Q: What does r²SCAN give for a substitutional Sn atom adjacent to interstitial C (Sn_Si–C_i) in diamond cubic Si (space group Fd-3m, #227) (total magnetization (μB): 0 for q = 0, 1 for q = -1) (remark: such values missed their lab check)?
A: The emission linewidth at 0 K for hole capture by the -1 charge state is 0.11 eV.

Task: estimate the DD-r2SCAN result for interstitial Ru (Ru_i) in 4H-SiC (total magnetization (μB): 0 for q = +2, 1 for q = +1) (remark: such values missed their lab check).
Answer: emission linewidth at 0 K for hole capture by the +1 charge state 0.42 eV

Q: What does DD-r2SCAN give for a Sr-on-Hf substitution adjacent to an O vacancy (Sr_Hf–V_O) in monoclinic HfO2 (space group P21/c, #14) (O site type: 3 × Hf at mean 2.08 Å, spin polarization 0 μB at q = +2 and 1 μB at q = +1, metastable minimum used for q = +1) (remark: one charge is never the lowest (negative U); such values missed their lab check)?
A: The PL FWHM (0 K, electron capture, initial charge +2) is 0.49 eV.